First-principles data

Formula; Case; Method; Ground-state 2S + 1 value
gaseous Mo(NtBu)(OH)⁻; anion of: (tert-butylimido)(hydroxo)molybdenum; ωB97M-V//ωB97X-D3(BJ); 3